compound, space group, case, theory, result
Ca3AuAl3Ge2, P31m, "neutral Al_Ca defect, vs. pure elements, 27 atoms/cell", r²SCAN, defect formation energy 2.4 eV
PbPo(001), Fm-3m, thickness t = 9.9 Å, PBEsol, ionization potential 4.5 eV